Relaxed structures from a DFT study of interstitial O near the interface of amorphous Al2O3 on amorphous SiO2

They can include metastable forms and reference structures, such as a clean host or a free molecule. Learned potentials proposed many of the starting structures, and made any amorphous part.

A periodic cell (Al104O297Si70, charge +1, net moment 1 μB), relaxed in HSE06:
471
Lattice="11 11 0 -11 11 0 0 0 24.3453" pbc="T T T"
Al 2.34 19.46 0.035
Al 2.519 2.844 0.098
O -0.504 7.827 0.052
Al -5.575 11.993 0.117
Al 5.35 12.042 0.096
Al 2.488 13.913 0.129
O 3.836 8.926 0.241
O 2.855 17.349 0.212
O 1.013 1.937 0.305
O 2.969 6.097 0.344
Si -3.957 7.419 0.31
Si 7.017 7.483 0.305
O 0.962 13.067 0.303
Si -2.187 5.107 0.428
O -6.853 8.739 0.35
Si -2.214 16.221 0.411
O -6.848 13.162 0.457
O 4.094 13.224 0.49
O -8.661 10.327 0.583
Al 5.891 15.811 0.637
Al -5.101 15.878 0.62
O 2.298 10.736 0.791
Al -10.185 11.221 0.755
Al -0.519 13.894 0.842
Al -0.49 2.786 0.852
Al 0.598 11.452 0.988
O -3.44 15.405 1.146
O -3.446 4.364 1.154
O -5.015 6.544 1.212
O 5.969 6.587 1.219
O 9.449 12.511 1.215
Al -1.203 18.803 1.215
O 8.04 8.346 1.269
O -1.259 12.357 1.287
O -3.034 8.294 1.373
O -1.446 5.978 1.628
Al -1.391 7.71 1.636
O 1.709 8.186 1.556
Al -7.205 10.063 1.59
Al 3.749 10.147 1.624
O -1.516 17.075 1.63
O -5.848 11.193 1.727
O 5.13 11.243 1.723
O 1.843 19.035 1.686
O 2.605 3.512 1.756
O 2.592 14.659 1.773
Al 2.338 6.51 1.89
Al 2.344 17.357 1.933
O -5.62 15.124 2.106
O 5.369 15.117 2.136
Al -6.827 13.904 2.155
Al 4.126 13.927 2.193
O -0.081 3.521 2.404
O -0.161 14.568 2.414
O -10.395 10.887 2.514
Al -2.444 12.231 2.59
Al 8.494 12.278 2.597
O -0.505 19.542 2.591
O 0.526 10.873 2.676
O 1.174 5.564 2.836
O -0.531 8.58 2.764
O -3.496 10.833 2.791
O 7.47 10.86 2.812
Al 7.385 9.12 2.857
O 1.128 16.542 2.876
Al 1.235 20.213 2.877
Al -3.915 4.117 3.037
Al -0.667 5.102 3.01
Al -5.63 6.764 2.968
Al 5.363 6.835 2.956
O -5.283 8.45 3.033
O 5.774 8.508 2.963
Al -3.701 9.115 2.968
Al 1.233 9.236 2.959
O -3.886 13.274 2.996
Al -3.915 15.143 2.99
Al -0.735 16.19 2.969
O 7.062 13.287 3.107
Al 1.541 3.699 3.153
O 3.598 6.581 3.218
O -7.948 9.908 3.167
O 3.045 9.865 3.208
Al 1.472 14.71 3.181
O 3.627 17.438 3.205
Al -5.066 11.884 3.251
Al 5.905 11.876 3.272
O -6.571 12.984 3.63
O 4.374 12.987 3.649
O -2.267 4.402 3.671
O -2.295 15.435 3.683
Al 0.311 0.896 3.933
O -4.665 5.612 3.948
O 1.623 13.021 3.88
O -4.684 16.65 3.925
O 1.63 2.032 3.954
O -1.458 12.362 4.044
O 9.588 12.371 3.989
O -2.657 8.351 4.128
O 8.374 8.399 4.092
Al 0.278 11.933 4.062
O -0.84 6.266 4.309
O -0.844 17.276 4.325
Al -0.819 19.006 4.329
O 2.768 4.11 4.396
O 2.691 15.093 4.445
Al -0.793 7.991 4.464
O 0.968 19.55 4.506
O 0.996 8.543 4.583
Al -7.133 10.293 4.672
Al 3.844 10.3 4.712
O -5.434 10.825 4.659
O 5.524 10.854 4.698
Al 3.02 5.79 4.787
Al 3.013 16.759 4.81
Al -7.85 13.361 4.981
Al 3.105 13.355 4.997
Al -1.9 16.205 5.34
Al -1.61 2.39 5.422
O -0.197 3.41 5.388
Al -1.869 5.175 5.354
O -10.749 10.899 5.451
O 0.205 10.903 5.542
Al -1.64 13.341 5.506
O -0.124 14.186 5.481
O -7.444 8.811 5.608
O -7.993 11.541 5.595
O 2.936 11.54 5.603
O 3.572 8.823 5.655
O 4.399 5.734 5.82
Al -4.792 5.929 5.787
Al 7.893 8.23 5.809
O 4.397 16.689 5.826
Al -4.792 16.964 5.757
Al -3.134 8.19 5.852
O -3.016 6.369 6.004
Al 1.906 8.325 6.029
O -3.008 17.403 6.014
Al 1.865 19.341 5.965
O -2.663 3.652 6.052
O -3.04 10.022 6.125
O 7.981 10.056 6.104
O -2.633 14.666 6.07
O 1.99 17.602 6.134
O 1.996 6.587 6.162
O -4.909 7.714 6.209
O 6.109 7.749 6.162
O -1.185 8.335 6.233
Al -4.5 11.035 6.222
Al 6.506 11.038 6.232
O -1.166 19.347 6.176
Al 9.699 10.442 6.441
Al -1.338 10.425 6.509
O -4.424 12.687 6.539
Al 1.578 11.144 6.641
Al -9.397 11.16 6.577
O 6.564 12.672 6.611
O -0.714 5.505 6.735
O 9.516 12.25 6.737
O -7.476 13.984 6.667
O 3.501 13.961 6.689
O -0.706 16.458 6.702
O -1.576 12.212 6.831
Al -6.287 8.538 6.898
Al 4.75 8.54 6.918
Al -0.027 3.953 7.024
Al -0.03 14.907 7.045
O -4.909 15.605 7
O 6.082 15.591 7.043
Al -3.908 14.181 7.151
Al 7.097 14.17 7.169
Al 4.336 4.564 7.258
O -9.311 9.523 7.343
O -5.416 10.013 7.256
O 5.623 10.005 7.283
Al 4.323 15.536 7.28
O 1.7 9.512 7.391
Al -1.189 17.892 7.605
O 1.274 1.468 7.685
O 1.547 4.236 7.67
Al -1.183 6.901 7.669
O 1.255 12.451 7.744
O 1.537 15.231 7.692
Al 1.847 5.939 7.896
Al 1.834 16.941 7.851
Al 2.521 2.815 8.233
O -0.876 10.46 8.232
O 10.122 10.494 8.179
Al -0.48 1.324 8.329
O 3.564 5.877 8.334
Al 2.503 13.808 8.268
O 3.535 16.862 8.335
O -0.875 3.122 8.365
Al -0.503 12.306 8.382
O -0.879 14.106 8.4
O 0.461 6.965 8.482
O -2.253 8.113 8.536
O -7.014 8.757 8.523
O 4.015 8.763 8.544
O 0.452 17.95 8.454
O -2.226 19.12 8.513
O -2.282 16.696 8.744
O -2.292 5.692 8.755
O -3.652 14.3 8.946
Al -8.581 9.389 9.013
Al 2.453 9.399 9.041
Al -5.298 9.607 8.999
Al 5.727 9.614 9.023
O 7.353 14.296 8.966
O -6.74 14.613 8.959
O 4.241 14.6 8.98
Al 8.951 9.712 9.23
Al -2.027 4.043 9.346
Al -2.074 9.696 9.266
O -3.687 10.375 9.332
Al -3.276 6.986 9.408
O 7.337 10.383 9.352
Al -2.031 15.05 9.351
Al -3.241 18.004 9.411
O -4.795 7.906 9.602
O 6.235 7.914 9.621
O -5.946 11.118 9.712
O 5.075 11.128 9.729
Al -5.173 14.641 9.836
Al 5.819 14.64 9.845
O 1.938 2.731 9.921
O -8.578 10.865 9.957
O 2.441 10.875 9.981
O 1.919 13.726 9.958
Al 3.739 5.335 10.118
O 1.774 5.458 10.128
Al 3.702 16.326 10.128
O -0.16 1.049 10.166
O -0.166 12.022 10.206
O 1.748 16.448 10.169
Al 0.672 17.872 10.234
Al 0.692 6.884 10.259
O 1.91 8.214 10.304
O 1.881 19.208 10.294
O -5.374 16.282 10.39
O 5.601 16.284 10.386
Al -4.337 11.637 10.518
Al 6.683 11.644 10.536
O 9.555 9.879 10.83
Al -9.414 12.247 10.803
Al 1.581 12.239 10.837
O -1.238 4.148 10.891
O -1.495 9.867 10.871
O -2.711 12.222 10.904
O 8.305 12.225 10.934
O -1.243 15.159 10.9
O -3.233 6.73 11.133
O 4.022 6.865 11.104
Al -6.981 10.825 11.098
Al 4.039 10.847 11.117
O -5.077 13.403 11.108
O 5.926 13.408 11.123
O -3.214 17.735 11.139
O 3.985 17.864 11.102
Al 1.536 3.959 11.249
Al -5.164 6.964 11.193
Al 5.874 6.961 11.218
O -0.689 7.257 11.169
Si -1.361 11.415 11.222
Si 9.669 11.424 11.201
O -0.685 18.25 11.177
Al 1.517 14.955 11.286
Si 2.964 7.987 11.6
Si 2.919 18.978 11.608
O 3.333 4.154 11.668
O 3.321 15.148 11.688
O 3.723 9.323 11.847
O -7.329 9.321 11.855
O -5.199 10.912 11.939
O 5.812 10.927 11.958
O -7.908 11.987 12.048
Si -1.954 7.068 12.131
O 3.083 11.976 12.084
Si -1.943 18.074 12.148
O 0.957 2.382 12.176
O 0.937 13.359 12.212
O -3.404 3.973 12.272
O -3.411 14.978 12.261
Si -1.824 4.286 12.393
Si -1.832 15.293 12.401
O 0.919 4.986 12.547
Si -4.563 13.951 12.606
Si 6.438 13.956 12.622
O 0.907 15.953 12.606
O 2.03 7.388 12.745
O -5.014 7.794 12.724
O -0.845 11.632 12.734
O 10.215 11.635 12.707
O 6.021 7.752 12.783
O 1.994 18.372 12.764
O -1.733 5.753 13.035
O -2.438 8.242 13.123
O -1.74 16.757 13.054
O -2.419 19.253 13.137
Si -0.188 2.02 13.307
Si 3.706 4.017 13.266
Si -0.226 13.009 13.327
O -5.693 14.849 13.333
O 5.309 14.862 13.34
Si 3.707 15.023 13.284
O -1.238 3.208 13.411
O -1.263 14.21 13.422
Si 1.665 5.995 13.522
Si -4.912 11.233 13.498
Si 6.09 11.239 13.521
O -4.142 12.674 13.509
O 6.851 12.685 13.535
Si 1.651 16.981 13.564
Si -3.944 8.401 13.746
Si -7.757 12.101 13.681
Si 3.239 12.104 13.716
Si 7.085 8.401 13.793
O 3.073 5.302 14.023
O -7.891 13.683 13.988
O 3.116 13.689 14.012
O 3.08 16.311 14.04
O -4.121 9.995 14.113
O 6.882 10 14.132
O -6.349 11.501 14.182
O 4.648 11.493 14.203
O -8.866 11.185 14.396
O 2.126 11.207 14.45
O 0.705 6.461 14.705
O 0.204 1.756 14.844
O 0.706 17.398 14.781
O 0.138 12.727 14.865
O -4.034 7.636 15.164
O 7.047 7.694 15.247
Si -9.928 11.595 15.546
Si 1.051 11.619 15.588
O 0.209 21.344 16.035
Si -0.01 6.494 16.123
O 0.248 10.35 16.136
O -1.198 5.394 16.244
Si 0.023 17.491 16.219
O -0.637 7.954 16.436
O -1.148 16.392 16.458
O -0.61 18.958 16.47
Si -4.129 7.768 16.756
Si 6.898 7.793 16.842
O -9.134 12.176 16.806
O 1.819 12.303 16.806
O -3.858 9.348 17.136
O 1.133 6.185 17.211
Si -0.303 9.311 17.239
Si -0.252 20.34 17.212
O -5.562 7.225 17.258
O 5.429 7.269 17.261
O 7.152 9.359 17.3
O 1.183 17.264 17.305
O -3.167 6.658 17.433
O 1.769 3.642 17.549
Si -2.183 5.398 17.531
O 8.197 12.123 17.53
O -3.183 17.657 17.535
O -2.855 12.14 17.581
O -2.869 3.918 17.686
O 1.754 14.73 17.713
Si -2.133 16.462 17.75
O -7.717 8.317 17.922
O 3.214 8.259 17.92
O -2.78 14.955 17.948
O -1.561 9.937 18.022
O 9.514 9.95 18.03
Si -3.059 10.518 17.963
Si 8.03 10.537 18.038
Si 1.915 2.135 18.078
Si 1.91 5.135 18.129
Si 1.93 13.196 18.115
O 3.451 5.619 18.166
Si 4.231 7.044 18.279
Si -6.739 7.086 18.314
Si 1.898 16.228 18.287
O 3.453 16.673 18.314
O 0.733 8.971 18.421
O 0.84 20.108 18.361
Si 8.016 13.486 18.453
Si -2.912 13.459 18.59
O -1.256 5.793 18.799
O 3.386 12.95 18.778
O -7.659 12.972 18.828
Si -8.703 9.016 18.982
Si 2.227 8.962 18.971
O -1.251 17.003 19.005
O 6.558 13.229 19.138
O 0.786 1.664 19.167
O 2.645 10.475 19.243
O 0.854 12.674 19.234
O -8.182 10.48 19.336
O -3.872 10.607 19.364
O -4.315 13.227 19.394
O 7.395 10.741 19.524
O 1.167 5.094 19.585
O -1.924 2.573 19.706
O 1.141 16.236 19.728
O 4.685 7.143 19.846
Si 3.422 11.738 19.849
O -1.772 13.369 19.763
O -6.251 7.25 19.869
Si -7.613 11.829 19.974
Si -0.288 5.623 20.053
O 4.916 11.293 20.086
Si 6.394 11.898 20.069
Si -4.57 11.822 20.177
O 2.35 8.1 20.344
Si -0.313 16.71 20.288
O 2.351 19.096 20.319
O -6.124 11.595 20.444
Si 0.805 1.379 20.779
Si 0.958 12.373 20.829
O 0.009 6.972 20.88
Si -1.43 3.175 21.137
O -1.146 4.751 21.093
Si -7.33 7.514 21.057
Si 3.678 7.486 21.074
O -1.197 15.627 21.087
O 2.552 12.233 21.156
O -8.616 12.273 21.185
Si -1.334 14.056 21.173
O 0.037 0.068 21.294
O 0.246 11.026 21.387
O -0.055 17.831 21.386
O 0.021 2.572 21.519
O -3.964 11.781 21.644
O 6.625 12.306 21.583
O 0.141 13.523 21.601
O 3.354 17.206 21.929
O 3.336 6.221 22
O -6.695 8.623 22.048
O 4.333 8.661 21.96
Si 0.195 7.867 22.143
O -0.969 8.972 22.127
O -1.118 19.986 22.11
O -2.51 2.907 22.301
O -2.418 13.729 22.323
Si 10.114 10.518 22.523
Si -0.614 10.466 22.634
Si -0.036 18.876 22.602
O 8.731 11.324 22.669
Si 7.704 12.555 22.736
O 1.544 8.311 22.846
Si -3.094 12.362 22.837
O 1.475 19.356 22.919
O -1.911 11.28 23.056
O 2.536 3.996 23.198
O 2.471 15.084 23.249
Si 3.447 5.315 23.348
Si -5.977 9.169 23.349
Si 4.879 9.231 23.337
O 5.018 10.803 23.317
Si 3.398 16.383 23.312
O -5.908 10.736 23.363
O -0.47 6.874 23.521
O -5.992 15.878 23.54
O -4.555 8.398 23.566
O 4.933 15.936 23.608
O 6.277 8.466 23.665
O -3.107 17.315 23.904
O -2.994 6.297 23.954
O 0.235 10.302 24.026
O -0.572 18.369 24.042
O -0.211 21.477 23.975
O 6.878 12.757 24.103
O -1.103 4.114 24.232
O -3.986 12.595 24.154
O -1.168 15.171 24.217
Al 1.921 9.136 24.342

A periodic cell (Al104O297Si70), relaxed in HSE06:
471
Lattice="11 11 0 -11 11 0 0 0 24.3453" pbc="T T T"
Al 2.339 19.504 0.034
Al 2.506 2.877 0.118
Al 2.138 8.813 0.05
Al -5.611 11.999 0.112
Al 5.363 12.053 0.103
Al 2.468 13.89 0.139
Si -3.899 7.448 0.249
O 2.885 17.333 0.217
O 1.009 1.965 0.322
O 2.986 6.165 0.314
Si 7.056 7.477 0.304
O -6.858 8.773 0.326
O 3.956 8.918 0.289
Si -2.084 5.244 0.42
O 0.972 13.002 0.351
Si -2.179 16.218 0.428
O -0.5 9.828 0.46
O -6.882 13.161 0.475
O 4.068 13.187 0.487
O -8.672 10.354 0.597
Al -5.072 15.873 0.616
Al 6.019 15.864 0.574
O 2.125 10.523 0.674
Al -10.208 11.253 0.779
Al -0.492 2.852 0.851
Al -0.494 13.882 0.851
Al 0.451 11.346 0.955
Al -1.086 7.918 1.094
O -3.413 15.399 1.147
O -1.507 1.528 1.211
O -3.335 4.42 1.157
O -4.964 6.585 1.178
O 6.005 6.587 1.218
O -2.913 8.341 1.212
Al -1.177 18.799 1.225
O 8.068 8.349 1.27
O -1.303 12.378 1.255
O -1.443 6.146 1.633
O 1.8 8.083 1.629
Al -7.205 10.068 1.592
Al 3.666 10.232 1.572
O -5.853 11.196 1.715
O 5.102 11.248 1.715
O -1.501 17.079 1.651
O 1.863 19.046 1.68
O 2.61 3.576 1.767
O 2.616 14.683 1.761
Al 2.387 6.426 1.921
Al 2.38 17.367 1.926
O -5.602 15.114 2.093
O 5.439 15.133 2.051
Al -6.834 13.917 2.168
Al 4.171 13.98 2.159
O -0.093 3.588 2.402
O -0.126 14.573 2.418
O -10.4 10.887 2.531
O -0.499 8.521 2.607
Al -2.44 12.23 2.588
Al 8.506 12.294 2.577
O -0.481 19.535 2.598
O 0.55 10.919 2.699
Al -3.567 9.08 2.817
O -3.483 10.83 2.761
O 7.473 10.873 2.778
O 1.215 5.566 2.905
Al -5.574 6.797 2.919
Al 7.409 9.13 2.86
Al 1.2 9.244 2.894
O 1.159 16.562 2.885
Al 1.247 20.218 2.878
Al -3.86 4.15 2.983
Al -0.674 5.218 2.955
Al 5.407 6.816 2.965
O -5.18 8.473 2.96
O 5.829 8.476 3.019
O -3.882 13.267 3.013
Al -3.897 15.125 2.996
Al -0.708 16.188 2.98
O 7.083 13.305 3.08
Al 1.519 3.712 3.174
O 3.658 6.526 3.217
O -7.937 9.908 3.172
O 3.032 9.93 3.165
Al -5.052 11.86 3.237
Al 5.913 11.901 3.249
Al 1.511 14.729 3.176
O 3.672 17.476 3.19
O -6.572 12.979 3.628
O 4.402 13.032 3.622
O -2.24 4.44 3.672
O -2.272 15.426 3.685
Al 0.308 0.905 3.943
O 1.639 2.026 3.918
O -4.654 5.626 3.926
O 1.648 13.061 3.911
O -4.665 16.616 3.939
O -1.445 12.378 4.037
O 9.583 12.37 3.988
O -2.612 8.391 4.094
O 8.407 8.42 4.096
Al 0.303 11.967 4.069
O -0.79 6.271 4.345
Al -0.813 7.997 4.326
O -0.832 17.277 4.334
Al -0.801 19.008 4.338
O 2.771 4.092 4.413
O 2.743 15.125 4.428
O 0.96 8.584 4.528
O 0.979 19.566 4.514
Al -7.129 10.313 4.676
Al 3.844 10.322 4.671
O -5.436 10.842 4.666
O 5.529 10.876 4.673
Al 3.02 5.779 4.772
Al 3.051 16.793 4.789
Al -7.853 13.359 4.98
Al 3.139 13.384 4.985
Al -1.855 5.193 5.333
Al -1.896 16.204 5.34
Al -1.6 2.374 5.434
O -0.139 3.312 5.435
O -10.759 10.908 5.465
O 0.23 10.934 5.547
Al -1.643 13.346 5.503
O -0.134 14.205 5.484
O -7.431 8.826 5.607
O 3.552 8.839 5.606
O -8.007 11.549 5.598
O 2.971 11.565 5.598
O 4.389 5.73 5.828
Al -4.771 5.95 5.758
Al -3.108 8.218 5.801
Al 7.887 8.228 5.8
O 4.414 16.734 5.835
Al -4.797 16.956 5.765
O -2.635 3.657 6.048
O -2.993 6.391 5.996
Al 1.87 8.351 5.968
O -3.011 17.404 6.01
Al 1.883 19.353 5.965
O 1.989 6.612 6.122
O -3.025 10.038 6.117
O 7.969 10.05 6.108
O -2.642 14.669 6.073
O 2.002 17.614 6.123
O -4.885 7.739 6.172
O 6.1 7.746 6.158
O -1.169 8.348 6.196
Al -4.487 11.039 6.216
Al 6.499 11.048 6.216
O -1.164 19.347 6.187
Al 9.689 10.433 6.447
Al -1.311 10.411 6.49
Al -9.405 11.165 6.586
Al 1.608 11.164 6.631
O -4.427 12.687 6.559
O 6.563 12.682 6.603
O -0.708 5.48 6.738
O -7.484 13.978 6.681
O 3.513 13.993 6.683
O -0.709 16.465 6.71
O -1.567 12.211 6.823
O 9.485 12.234 6.756
Al -6.262 8.544 6.882
Al 4.725 8.55 6.875
Al -0.029 3.929 7.039
Al -0.033 14.914 7.049
O -4.919 15.608 7.019
O 6.098 15.604 7.019
Al -3.914 14.184 7.158
Al 7.109 14.181 7.152
Al 4.322 4.564 7.266
O -9.302 9.526 7.348
O -5.399 10.018 7.26
O 5.599 10.014 7.256
Al 4.341 15.563 7.272
O 1.704 9.518 7.364
Al -1.19 6.914 7.618
Al -1.189 17.9 7.607
O 1.266 1.463 7.706
O 1.541 4.243 7.686
O 1.272 12.464 7.742
O 1.534 15.244 7.694
Al 1.83 5.956 7.831
Al 1.838 16.953 7.83
Al 2.511 2.819 8.246
O -0.862 10.461 8.223
O 10.122 10.479 8.186
Al -0.493 1.313 8.336
O 3.528 5.876 8.336
Al 2.513 13.827 8.258
O 3.534 16.873 8.337
O -0.879 3.108 8.383
Al -0.496 12.305 8.363
O -0.88 14.106 8.401
O 0.458 6.965 8.465
O -2.24 8.118 8.531
O -6.998 8.754 8.513
O 4.006 8.751 8.516
O 0.457 17.952 8.456
O -2.234 19.113 8.517
O -2.289 16.693 8.745
O -2.294 5.699 8.754
Al -8.563 9.386 9.011
Al 2.44 9.38 9.02
Al -5.288 9.609 8.999
Al 5.713 9.602 8.994
O -3.66 14.301 8.956
O 7.354 14.305 8.955
O -6.755 14.62 8.973
O 4.253 14.621 8.976
Al 8.937 9.706 9.225
Al -2.027 4.052 9.344
Al -2.066 9.704 9.251
O -3.678 10.385 9.335
O 7.323 10.378 9.325
Al -2.037 15.047 9.349
Al -3.26 6.999 9.415
Al -3.25 17.998 9.412
O -4.782 7.918 9.628
O 6.226 7.912 9.623
O -5.942 11.114 9.721
O 5.06 11.107 9.716
Al -5.184 14.645 9.844
Al 5.829 14.649 9.839
O 1.929 2.726 9.937
O -8.572 10.857 9.965
O 2.43 10.855 9.969
O 1.934 13.732 9.951
Al 3.708 5.335 10.123
Al 3.714 16.334 10.127
O -0.166 1.028 10.174
O 1.755 5.451 10.18
Al 0.679 6.875 10.241
O -0.167 12.027 10.196
O 1.758 16.451 10.188
Al 0.679 17.872 10.235
O 1.899 8.205 10.303
O 1.896 19.205 10.297
O -5.391 16.285 10.397
O 5.615 16.29 10.395
Al -4.334 11.637 10.525
Al 6.669 11.632 10.515
O 9.526 9.865 10.833
Al -9.421 12.236 10.807
Al 1.584 12.238 10.814
O -1.235 4.154 10.892
O -1.489 9.868 10.862
O -2.71 12.223 10.922
O 8.292 12.214 10.914
O -1.26 15.155 10.901
O -3.221 6.746 11.145
O 4.006 6.866 11.112
Al -6.98 10.822 11.106
Al 4.025 10.822 11.102
O -5.082 13.406 11.117
O 5.921 13.402 11.108
O -3.217 17.735 11.141
O 4.004 17.866 11.117
Al -5.143 6.967 11.223
Al 5.859 6.961 11.217
O -0.68 7.25 11.189
Si -1.355 11.415 11.217
Si 9.652 11.41 11.198
O -0.679 18.246 11.184
Al 1.522 3.952 11.274
Al 1.534 14.954 11.287
Si 2.936 7.976 11.613
Si 2.929 18.974 11.613
O 3.322 4.144 11.687
O 3.335 15.149 11.688
O -7.318 9.316 11.868
O 3.687 9.318 11.87
O -5.199 10.912 11.947
O 5.808 10.909 11.941
O -7.917 11.975 12.06
O 3.097 11.985 12.051
Si -1.943 18.068 12.148
O 0.94 2.359 12.185
Si -1.945 7.069 12.151
O 0.944 13.357 12.198
O -3.408 3.969 12.251
O -3.422 14.981 12.285
Si -1.828 4.283 12.39
Si -1.84 15.286 12.403
O 0.907 4.942 12.603
Si 6.438 13.947 12.605
Si -4.575 13.951 12.618
O 0.919 15.94 12.619
O -0.829 11.626 12.727
O 10.182 11.62 12.709
O 2.007 7.363 12.76
O 6.013 7.747 12.785
O -4.988 7.752 12.793
O 2.003 18.365 12.766
O -1.741 5.745 13.047
O -1.736 16.75 13.054
O -2.422 8.235 13.159
O -2.424 19.236 13.15
Si -0.214 2.003 13.306
Si 3.694 4.01 13.283
Si -0.215 13.008 13.316
O -5.705 14.845 13.35
O 5.316 14.849 13.341
Si 3.715 15.018 13.282
O -1.263 3.192 13.406
O -1.262 14.199 13.415
Si -4.92 11.232 13.507
Si 6.087 11.229 13.501
O -4.157 12.676 13.523
O 6.853 12.672 13.514
Si 1.649 5.976 13.556
Si 1.663 16.974 13.569
Si -7.77 12.09 13.692
Si 3.241 12.098 13.682
Si -3.922 8.4 13.801
Si 7.076 8.394 13.797
O 3.068 5.296 14.047
O -7.901 13.671 14.002
O 3.116 13.679 13.997
O 3.093 16.304 14.045
O -4.117 10.003 14.124
O 6.882 9.997 14.122
O -6.361 11.485 14.188
O 4.646 11.487 14.182
O -8.885 11.179 14.409
O 2.114 11.188 14.384
O 0.167 1.737 14.845
O 0.692 6.426 14.751
O 0.723 17.402 14.789
O 0.158 12.735 14.855
O -3.976 7.719 15.267
O 7.017 7.705 15.259
Si -9.948 11.598 15.557
Si 1.092 11.632 15.558
O 0.201 21.357 16.089
Si 0.008 6.511 16.187
O 0.286 10.4 16.174
Si 0.013 17.51 16.212
O -1.201 5.448 16.391
O -0.591 7.994 16.447
O -1.161 16.417 16.447
O -0.641 18.972 16.436
O 1.953 12.345 16.701
O -9.149 12.219 16.791
Si -4.136 7.819 16.861
Si 6.867 7.805 16.856
Si -0.316 20.337 17.228
O 1.16 6.201 17.261
O -5.591 7.25 17.272
O 5.428 7.202 17.281
Si -0.277 9.348 17.261
O -3.911 9.392 17.329
O 7.074 9.383 17.309
O 1.147 17.274 17.325
O 1.679 3.65 17.627
O -3.186 6.713 17.559
O -2.836 12.157 17.556
O 8.15 12.162 17.572
O -3.159 17.717 17.552
Si -2.147 5.497 17.71
O 1.688 14.728 17.685
Si -2.14 16.491 17.741
O -2.794 3.992 17.893
O 3.161 8.114 17.872
O -7.8 8.266 17.908
O -2.803 14.989 17.884
O -1.545 9.958 18.035
O 9.433 9.956 18.019
Si 1.872 2.132 18.096
Si -3.025 10.572 18.06
Si 7.952 10.566 18.053
Si 1.894 13.188 18.05
Si 1.877 5.135 18.212
O 3.45 5.532 18.244
Si 4.223 6.966 18.294
Si -6.782 7.07 18.311
Si 1.863 16.214 18.283
O 3.425 16.644 18.3
O 0.732 20.029 18.401
O 0.748 9.018 18.452
Si -2.987 13.503 18.518
Si 8.019 13.505 18.544
O -7.695 12.958 18.828
O -1.218 6.008 18.942
Si 2.267 8.932 18.919
O 3.279 12.994 18.862
Si -8.787 8.961 18.971
O 2.849 10.42 18.97
O 0.731 12.555 19.019
O -1.271 16.967 19.027
O -4.482 13.285 19.135
O 0.765 1.601 19.177
O -8.304 10.451 19.247
O 6.535 13.285 19.189
O -3.681 10.796 19.545
O 7.277 10.764 19.524
O 1.137 5.14 19.663
O 1.118 16.203 19.731
O -1.931 2.43 19.801
Si 3.349 11.683 19.811
O -1.954 13.417 19.793
O -6.296 7.245 19.862
O 4.68 7.152 19.853
Si -7.649 11.749 19.905
Si -4.657 11.984 20.099
Si 6.348 11.961 20.125
Si -0.294 5.672 20.224
O -6.137 11.405 20.215
O 4.844 11.433 20.241
O 2.377 8.177 20.347
Si -0.329 16.674 20.31
O 2.312 19.075 20.326
Si 0.745 12.226 20.613
Si 0.82 1.355 20.795
O -0.263 11.024 21.037
O 2.28 11.896 21.035
O -1.262 4.688 21.052
Si -7.358 7.51 21.067
Si 3.669 7.514 21.076
O -1.22 15.606 21.131
Si -1.385 3.111 21.181
O -8.598 12.173 21.168
Si -1.344 14.029 21.173
O 0.078 6.797 21.289
O -0.027 0.111 21.35
O 0.17 13.495 21.405
O -0.047 17.791 21.406
O 0.128 2.623 21.496
O 6.674 12.358 21.623
O -4.363 12.474 21.588
O 3.361 17.198 21.944
O 3.336 6.246 21.999
O -6.735 8.65 22.029
O 4.34 8.66 21.995
O -1.17 8.816 22.083
O -1.09 19.954 22.11
Si -1.095 10.382 22.249
O -2.352 2.776 22.42
O -2.216 13.584 22.452
Si -0.015 7.753 22.561
Si 10.092 10.48 22.567
O -2.517 10.998 22.614
Si -0.014 18.848 22.611
O 8.654 11.177 22.75
Si -3.287 12.422 22.762
Si 7.742 12.498 22.804
O 1.413 8.418 22.918
O 1.491 19.349 22.913
O 2.554 4.015 23.208
Si 3.46 5.335 23.338
Si -5.975 9.176 23.32
Si 4.951 9.236 23.34
O -5.865 10.748 23.322
O 5.059 10.808 23.321
O 2.489 15.064 23.257
Si 3.427 16.362 23.326
O -4.575 8.382 23.503
O -5.978 15.901 23.542
O 6.344 8.458 23.636
O -0.138 10.628 23.618
O 4.963 15.915 23.601
O -3.06 6.247 23.872
O -3.068 17.306 23.908
O -0.558 7.166 23.954
O -0.209 21.451 24.007
O -0.541 18.355 24.056
O -1.025 4.206 24.234
O -4.032 12.639 24.166
O 6.904 12.744 24.158
O -1.113 15.19 24.238
